Calculations on an In atom (bonded to 6 O; 3.73 Å from the defect) at an O vacancy holding two H (charge +2; as one H on metal and a hydroxyl; the missing O was bonded to 4 In; nearest metals In at 2.1 Å, In at 2.5 Å, In at 2.6 Å, In at 3.1 Å and In at 3.7 Å) in non-crystalline In–Ga–Zn oxide with [In]:[Ga]:[Zn] = 3:1:1 with r2SCAN (remark: not checked against measurements; a learned potential made the glass; without the cell's charged background, about 0.2 eV higher per unit of positive charge; with the core hole its sign may differ) yield an initial-state In 1s core-level shift (CLS) from the mean In binding energy in the defect-free film of 0.05 eV and an initial-state In 1s core-level binding energy shift relative to the same atom in the defect-free structure of 0.00 eV.